{"compound": "otherwise H-covered Si(110)", "system": "reaction BH3(g) → BH2* + H* (dissociative adsorption; BH2 goes to the Ge atom and H to the Si atom) at two bonded surface atoms (bare Si and bare Ge), 1.25 nm² cell", "method": "r2SCAN+rVV10", "remark": "not checked against measurements", "energy of adsorption before reaction, with negative values for bound states [eV]": -1.64, "energy change on going from the separated reactants to the product [eV]": -1.89}
{"compound": "Si dangling bond backed by two O and one Si near the SiO2/Si(110) interface", "system": "1.4 Å into the amorphous SiO2 from interface 1, total charge 0, reaction: Si-H + HF → Si-F + H2", "method": "RPBE", "remark": "one path at one site in one model; the products have a lower arrangement; not checked against measurements", "FS energy vs. lone neutral passivated center and HF(g) [eV]": -0.24}
{"compound": "SiIOC(CH3)(CHC(CH3)(O))(a) fragmentation to acac(a) + SiI(a) on (111)-oriented NiSi2 with a terminating layer of Si", "system": "acac: acetylacetonate", "method": "rev-vdW-DF2", "remark": "not checked against measurements", "reaction energy with each species adsorbed separately [eV]": 0.59}
{"compound": "interstitial H near the interface of nitrided SiO2 on the polar faces of 4H-SiC", "system": "1.5 Å into the amorphous SiO2 from interface 1, the Si face, (0001), of 4H-SiC against nitrided SiO2, bonded to 1 C at charge +2, bonded to 1 C at charge -1, Fermi level at the VBM of 4H-SiC, against H2 molecules", "method": "HSE06", "remark": "one site in one model; includes a wider rearrangement of the stack; not checked against measurements", "defect formation energy E_f for q = +2 [eV]": -2.03, "defect formation energy E_f for q = 0 [eV]": -0.89, "defect formation energy E_f for q = -1 [eV]": 1.90}
{"compound": "bilayer α-In2Se3 with oppositely polarized layers (tetrahedral sides outward) in AbBcA BaCcB registry", "system": "biaxially strained by +1%, stacking written from the bottom layer up, anion sites capitalized", "method": "HSE06 on r2SCAN+rVV10 geometries", "remark": "not checked against measurements", "theoretical VBM–CBM gap [eV]": 1.31}
{"compound": "Zr interstitial within a freestanding 1T-ZrS2 monolayer", "method": "HSE06", "remark": "depends on the cell's size; the same atoms are lower as another defect; not checked against measurements", "neutral formation energy referenced to hcp Zr [eV]": 0.89, "neutral-state formation energy at the Zr-rich chemical potential limit [eV]": 0.89, "neutral-state formation energy at the S-rich chemical potential limit [eV]": 6.19}
{"compound": "the gas-phase dissociation Si(vinyl)3 → Si(vinyl)2 + C2H3", "method": "PBE0-D3(BJ)//ωB97X-D3(BJ)", "remark": "not checked against measurements", "bond dissociation energy (BDE) at 0 K [eV]": 3.13}
{"compound": "a-HfO2 (6.7 OH/nm²)", "system": "reaction OH* + Si(nBu)(OH)3 → C4H11O3Si* + H2O (Si(nBu)(OH)3 = butyltrihydroxysilane), 1.19 nm² supercell, gas pressure 10 Pa", "method": "transition-state theory on ωB97M-V//r2SCAN+rVV10", "remark": "not checked against measurements; one patch of a glass that a learned potential made; with estimated vibrations", "kB T² d ln k_des/dT for the gaseous product at 250 °C [eV]": 1.07, "log10 k_des (k_des in s⁻¹) for the gaseous product at 250 °C": 6.2}
{"compound": "a-WO3 surface (4.1 OH nm⁻²) representing the native oxide of tungsten", "system": "reaction Ru(cymene)(chd) → C16H21Ru* + H* (by C-H scission; Ru(cymene)(chd) = (1,3-cyclohexadiene)(p-cymene)ruthenium), 1.46 nm² of surface per supercell", "method": "r2SCAN+rVV10", "remark": "this method missed its lab check on barriers; a lower path may exist; one patch of a glass that a learned potential made", "ΔETS (vs. separated reactants) [eV]": 0.32}
{"compound": "the aqueous reaction H3PO4 + Si(OH)3(NHSiH3) → SiH3(NH2) + Si(OH)3(OP(O)(OH)2)", "system": "undissociated molecules at 1 mol/L in pure water, no explicit solvent", "method": "DLPNO-CCSD(T)/CBS//B3LYP-D4 plus ωB97M-V/SMD solvation", "remark": "checked against only a few measurements", "ΔG_rxn at 25 °C [kJ/mol]": -30.6}
{"compound": "5-atom copper nucleus on α-cristobalite SiO2(101) bearing 4.9 single (non-geminal) silanols per nm²", "system": "non-reacted adsorption configuration", "method": "rev-vdW-DF2", "remark": "the same calculation in r2SCAN+rVV10 missed its lab check; may include a change of the surface itself; the flat form isn't level", "energy of the heaped or upright form less the flat-lying form [eV]": 0.04}
{"compound": "the Σ5 (001) twist grain boundary in bcc Fe", "method": "r2SCAN", "remark": "not checked against measurements; r2SCAN probably overstates its magnetism; the cut leaves faces that lie above the crystal's plain ones", "W_sep [J/m²]": 3.80}